NaLi2TaSi4O12 (P21) by r2SCAN -> D_calc 3.84 g cm⁻³, formation energy with respect to competing phases 29 meV per atom, crystal binding energy relative to isolated atoms 6.13 eV per atom